crystal; method; Mo-Br distance in the transition state (breaking bond) [Å]; magnitude of the transition state's imaginary frequency (rigid slab) [cm-1]; net Bader charge on the adsorbate in the transition state [e]; zero-point correction to the forward barrier [eV]
dissociation of Mo(HBr)(NH)Br₃* into Mo(NH)Br₃* and HBr* on Mo/N-terminated β-Mo₂N(001); rev-vdW-DF2; 4.00; 17; -1.41; -0.02